Simulation summary

r2SCAN+rVV10 gives the reaction HfCl4 → HfCl3* + Cl* at a full inhibitor layer of (dimethylamino)trimethylsilane (bound by SiMe3(NMe2) → SiC5H14N* + ½ H2; 2.0 per nm²), less one molecule per cell, on clean W(110) (1.48 nm² supercell) a Bader charge of the reacting W atom at the transition state of 0.09 e, a Bader charge of the reacting Hf atom at the transition state of 1.78 e and a Bader charge of the reacting Cl atom at the transition state of -0.69 e.